Calculated properties

## Ba3HfTi2O9 [P4/mmm], at 9 GPa
PET-OMat-S (machine-learned potential) results
volume: 13.0 A^3/atom

## selenium (Se) [Pmc21], at 4 GPa
PBEsol results
calculated band gap: 0.00 eV
lab value: Se (hexagonal, P3121) at ambient pressure: band gap 1.74 eV (300 K)